Computed values

Ba7Bi3O2 [I4/mmm], Sb substituting for Bi (9-fold site), 1 in 6 by DFT (PBEsol) -> average DOS within approximately ±0.4 eV of the Fermi level 0.449 states/eV per atom
Sr2CoMoO6 [No. 87] by DFT (r2SCAN) (remark: not the ground state; doubtful: the run may have ended in a false, metastable or unconverged electronic or spin state) -> average DOS within approximately ±0.4 eV of the Fermi level 0.184 states/eV per atom, spin polarisation of the electronic states near the Fermi level -97.00 %
ZrSb [Cmcm] by DFT (PBEsol) -> average DOS within approximately ±0.4 eV of the Fermi level 0.643 states/eV per atom
IrPdZnSn [I-4m2], neutral Ir vacancy, 32-atom cell by r2SCAN+D3(BJ) -> average DOS within approximately ±0.4 eV of the Fermi level 0.355 states/eV per atom